First-principles data

With r2SCAN+rVV10, we obtain for Ba2InS5Sn (space group Cmc2_1, no. 36) a nearest-neighbour bond length d(Sn–S) of 2.42 Å, a nearest-neighbour bond length d(In–S) of 2.48 Å and a nearest-neighbour bond length d(Ba–S) of 3.15 Å.
With DFT-r2SCAN, we obtain for Ti2Fe4GaAl (space group P4/mmm) a nearest-neighbour bond length d(Fe–Al) of 2.52 Å, a nearest-neighbour bond length d(Ti–Fe) of 2.52 Å and a nearest-neighbour bond length d(Fe–Ga) of 2.53 Å.